First-principles data

| Compound | Symmetry | System | Theory | Energy per atom referenced to the P-3m1 structure [meV per atom] |
|---|---|---|---|---|
| SiSn | P63/mmc | - | PET-OMat-S (machine-learned potential) | 142.7 |
| BiTe | P63/mmc | started as wurtzite | PBE+D3(BJ) | 373.3 |